Computed values

PBEsol on HSE06 geometries run on InGaZnO4 [P2/m], interstitial F next to interstitial H, Ga and Zn ordered in rows, charge +1, spin 1/2, about C1 symmetry, nucleus: Zn with 4 O at 1.96 to 2.02 Å, 2.02 Å from the atom with the most spin (remark: a lower, rearranged state exists; the isotropic part lacks core polarization) finished: isotropic ⁶⁷Zn hyperfine coupling a = -11.6 MHz, axial ⁶⁷Zn hyperfine coupling b (A∥ = a + 2b) = -1.93 MHz
DFT-HSE06 run on wurtzite zinc monoxide [P6_3mc], N on the O site, charge 0, spin 1/2, about Cs symmetry, nucleus: Zn with 3 O at 1.96 to 1.98 Å and 1 N at 2.01 Å, 2.01 Å from the atom with the most spin (remark: its structure isn't quite that of the measured centre; the isotropic part lacks core polarization) finished: isotropic ⁶⁷Zn hyperfine coupling a = -0.19 MHz, axial ⁶⁷Zn hyperfine coupling b (A∥ = a + 2b) = 6.99 MHz